Computed values

formula & symmetry & experiment & theory & remark & formation energy [eV atom⁻¹] \\
\hline
Zr$_{5}$AlPb$_{2}$ & I4/mcm & - & HSE06 & doubtful: it includes the strain energy of another functional's geometry & -0.45 \\
SrCaB4C4 & I422 & - & r2SCAN+rVV10 & - & -0.43 \\
Ir$_{2}$PdGa$_{3}$ & P4/mmm & - & r2SCAN+D3(BJ)+SOC & - & -0.49 \\
Cs$_{2}$SnCl$_{2}$I$_{2}$ & I4/mmm & - & SevenNet-l3i5 (machine-learned potential) & - & -1.46 \\
Ti$_{2}$PtAl$_{3}$ & Cmmm & - & r²SCAN & - & -0.72 \\
Mg$_{8}$ScPt$_{6}$ & R$\bar{3}$ & - & r2SCAN+SOC & doubtful: it includes the strain energy of another functional's geometry & -0.78 \\
TiPd3Zn2 & P4/mmm & - & r2SCAN+D3(BJ)-ATM & - & -0.60 \\
Hf$_{2}$Ta$_{2}$TeS$_{3}$Se$_{4}$ & Cm & - & vdW-DF3-opt2 & doubtful: it includes the strain energy of another functional's geometry & -1.12 \\
Ga$_{2}$AlAs$_{3}$ & P31m & - & HSE06 & - & -0.51 \\
Ag$_{8}$CuSn$_{2}$ & C2/m & - & r2SCAN+SOC & doubtful: it includes the strain energy of another functional's geometry & 0.05 \\
Sr4Mg3Zn2 & C2/m & - & r²SCAN & - & -0.09 \\
Sn2PtSe4S2 & C2/m & - & PET-OMat-S+D3(BJ) (machine-learned potential) & doubtful: it relaxed to a cell whose proportions differ from the given one's by over 8% & -0.42 \\
MgPb3S2SeTe & I4mm & - & r²SCAN & - & -0.75 \\
TiPtAu & P4/nmm & - & PET-OMat-S (machine-learned potential) & - & -0.73 \\
Hf2Pd2Au & Cmcm & - & optB88-vdW & doubtful: it includes the strain energy of another functional's geometry & -0.71 \\
Sn$_{2}$TiO$_{4}$ & P4$_{2}$/mbc & - & HSE06 & - & -2.07 \\
Zr$_{2}$SSe$_{3}$ & P$\bar{1}$ & - & r2SCAN+D3(BJ) & doubtful: it includes the strain energy of another functional's geometry & -1.65 \\
Tl$_{2}$VCl$_{5}$F & I4mm & - & PBEsol & - & -1.35 \\
ZrPdIn$_{5}$ & P4/mmm & - & optB88-vdW & doubtful: it includes the strain energy of another functional's geometry & -0.19 \\
VSn$_{2}$ & P6$_{2}$22 & - & r²SCAN & - & 0.16 \\
Mn$_{3}$Ru$_{2}$CoAs$_{3}$ & Amm2 & - & MACE-MPA-0 (machine-learned potential) & - & -0.22 \\
RhCo$_{5}$Ni$_{2}$ & Pmmn & - & PBEsol & - & 0.00 \\
Pt$_{2}$ZnSi$_{2}$ & C2/m & - & AM05 & - & -0.54 \\
YCuMnTe3 & Cmcm & - & r2SCAN+rVV10 & doubtful: it includes the strain energy of another functional's geometry & -0.83 \\
PtTeSe$_{3}$S & P1 & - & rVV10 & - & -0.13 \\
HfScAl$_{3}$ & C2 & - & PET-OMat-S (machine-learned potential) & - & -0.42 \\
HfTi$_{6}$Sn$_{4}$ & R$\bar{3}$m & - & HSE06 & doubtful: it includes the strain energy of another functional's geometry & -0.39 \\
double perovskite MgLa$_{2}$ZrO$_{6}$ & - & - & MACE-MPA-0 (machine-learned potential) & - & -3.45 \\
CrB-type VB & - & formation enthalpy -138.49 kJ/mol (298 K) & SCAN+rVV10 & doubtful: it includes the strain energy of another functional's geometry & -0.89 \\
AuRhGeSe$_{4}$ & Imma & - & WC & doubtful: it includes the strain energy of another functional's geometry & -0.23 \\
Sc$_{2}$MnNi$_{3}$ & P6$_{3}$/mmc & - & MACE-MPA-0 (machine-learned potential) & - & -0.43 \\
CaMg5InGa & C2/c & - & r²SCAN & - & -0.19 \\